| Compound | Case | Method | Remark | Result |
|---|---|---|---|---|
| Ru(0001), with a quarter layer of O in hcp hollows (2×2) | surface Ru atom (bonded to 9 Ru, and to O and C of the adsorbate; 1.2 Å below the adsorbate-free surface's top heavy atom; one of 3 alike) beside intact adsorbed Cr(CO)6, coverage 0.99 per nm² | r²SCAN on r²SCAN+rVV10 geometries | at best metastable, as a reacted form is lower | Q_Bader of Ru (ground state) 0.20 e; Bader charge of Ru with the core hole (hole charge included) -0.12 e |
| Si(111):Cl with a single Cl on every topmost Si atom | Ru atom (in O2Ru; bonded to 2 O, and to Cl of the surface) of reacted RuO4 (split into ClO2Ru (with Cl from the slab, on Si) and 2 × O (on Si)), adsorption density 0.87 nm⁻² | r²SCAN on r²SCAN+rVV10 geometries | other products may be lower | Q_Bader of Ru (ground state) 1.38 e |